DFT results

Compound, Space group, Theory, Formation energy [eV/atom]
ordered AlP0.5As0.5, R3m, SevenNet-l3i5 (machine-learned potential), -0.57